Calculated properties

cubic LaAlO3 [Pm-3m] by GGA-PBEsol → E_f -3.45 eV per atom [experiment: LaAlO3 (perovskite, R-3c): formation enthalpy -1801.6 kJ/mol (298 K)]
AlIn2N3 [No. 156] by PET-MAD-S 1.6 (machine-learned potential) → E_f -0.51 eV per atom
AlBN2 [P-6m2] by optB88-vdW → E_f -0.64 eV per atom
Ge2Ga2Te5 [No. 164] by PET-OMat-S (machine-learned potential) → E_f -0.13 eV per atom
PdZrSi2 [No. 31] by r2SCAN+rVV10 (remark: doubtful: it includes the strain energy of another functional's geometry) → E_f -0.66 eV per atom
Al2InGaO6 [R3] by MACE-MPA-0 (machine-learned potential) → E_f -2.46 eV per atom
skutterudite Fe4CeP12 by r²SCAN (remark: doubtful: it includes the strain energy of another functional's geometry) → E_f -0.59 eV per atom
NaFeZr2O6 [Amm2] by GGA-PBEsol (remark: not the ground state) → E_f -2.38 eV per atom
Zr2Al2O7 [No. 12] by r²SCAN (remark: doubtful) → E_f -3.35 eV per atom
In2GaAlAs4 [Cm] by r²SCAN → E_f -0.46 eV per atom
Co2CdO3 [No. 8] by GGA-PBE → E_f -0.73 eV per atom
GaTh [No. 166] by GGA-PBEsol → E_f -0.23 eV per atom